Simulation summary

At the harmonic transition-state theory on optB88-vdW//rev-vdW-DF2 level, the surface reaction CH3C(CH3)N_ads → CH3C(CH2)N_ads + H_ads on single-crystal Mo(110) (remark: the same calculation in rev-vdW-DF2 missed its lab check on barriers) shows a 200 °C forward rate constant, log10(k/s⁻¹) of 7.3, a 300 °C forward rate constant, log10(k/s⁻¹) of 8.2, a 400 °C forward rate constant, log10(k/s⁻¹) of 8.9 and a log10 of the reverse rate coefficient in s⁻¹ per surface site at 300 °C, for unit coverages of the reacting species of 2.9.
At the harmonic transition-state theory on optB88-vdW//rev-vdW-DF2 level, the surface reaction RuO(CH3)F3(ads) + H(ads) → RuOF3(ads) + CH4(ads) on Ru(0001) (remark: the same calculation in rev-vdW-DF2 missed its lab check on barriers; a much lower path may exist; the saddle is mainly another motion than the bond's breaking) shows a log10 k_fwd (s⁻¹ per site, unit coverages) at 200 °C of 0.7, a log10 k_fwd (s⁻¹ per site, unit coverages) at 300 °C of 3.0, a log10 k_fwd (s⁻¹ per site, unit coverages) at 400 °C of 4.5 and a log10 of the reverse rate coefficient in s⁻¹ per surface site at 300 °C, for unit coverages of the reacting species of -0.9.
According to harmonic transition-state theory on rev-vdW-DF2, the reaction Ir(hfac)* → Ir* + hfac* on Ir(111) (hfac: hexafluoroacetylacetonate) (remark: this method missed its lab check on barriers; the barrier may be too low, as DFT didn't follow the whole path; DFT didn't follow the whole path) has a 200 °C forward rate constant, log10(k/s⁻¹) of -1.1, a 300 °C forward rate constant, log10(k/s⁻¹) of 1.4, a 400 °C forward rate constant, log10(k/s⁻¹) of 3.2 and a log10 of the reverse rate coefficient in s⁻¹ per surface site at 300 °C, for unit coverages of the reacting species of 6.4.
At the harmonic transition-state theory on r2SCAN+rVV10//rev-vdW-DF2 level, the dissociation of adsorbed RhCl(CO)2 into adsorbed Rh(CO)2 and Cl on H-precovered Rh(111) (11.9 H atoms per nm²) (lateral cell area: 1.01 nm²) (remark: the same calculation in rev-vdW-DF2 missed its lab check on clean surfaces' barriers; the slab's lower magnetic state isn't used; may be too fast, as any rise to the separated fragments isn't counted) shows a 200 °C forward rate constant, log10(k/s⁻¹) of 9.2, a 300 °C forward rate constant, log10(k/s⁻¹) of 9.9, a 400 °C forward rate constant, log10(k/s⁻¹) of 10.4 and a log10 of the probability of reaction per impinging gas molecule at 300 °C, provided the layer does not block it of 0.0.